{"formula": "In₂TaNbO₈", "sg": "No. 3", "xc": "MS2", "mixing energy relative to InNbO₄ and InTaO₄ in the P2/c structure [meV per atom]": -0.018}
{"formula": "AuAg₂Sn₄", "sg": "No. 12", "xc": "r2SCAN", "ΔE_f [eV/atom]": 0.02}
{"formula": "(010)-oriented ordered PbS₀.₆Te₀.₄ surface", "sg": "No. 166", "case": "8.7 Å film", "xc": "HSE06", "conduction band minimum below the vacuum level [eV]": 3.25}
{"formula": "(101̄0)-oriented La₃CoGa₃Sn₂ surface", "sg": "No. 189", "case": "6.4 Å film", "xc": "r2SCAN", "WF [eV]": 3.44}